DFT results

Calculations on trigonal GdO [P-3m1] with r²SCAN yield a largest atom-resolved magnetic moment of 6.88 μ_B, a net magnetization of 0.00 T and an energy by which FM order is favored over the best competing order of -37.9 meV per magnetic atom.
Calculations on monoclinic Ca<sub>3</sub>ZnCoO<sub>6</sub> [C2/c] with r²SCAN+U (remark: the magnetic order is undecided) yield a largest atom-resolved magnetic moment of 2.30 μ_B, a net magnetization of 0.27 T and an energy by which FM order is favored over the best competing order of 0.0 meV per magnetic atom.
With r²SCAN, we obtain for Hf2TiNbGa2 [P-3m1] a largest atom-resolved magnetic moment of 0.71 μ_B, a net magnetization of 0.00 T, a magnitude of the spin polarisation of the Fermi-level density of states of 0.00 % and an energy by which FM order is favored over the best competing order of -6 meV per magnetic atom.
With r²SCAN+U, we obtain for KFe5Ti5F36 [P2/m] (remark: the magnetic order is undecided) a largest atom-resolved magnetic moment of 4.05 μ_B, a net magnetization of 0.08 T and an energy by which FM order is favored over the best competing order of -41 meV per magnetic atom.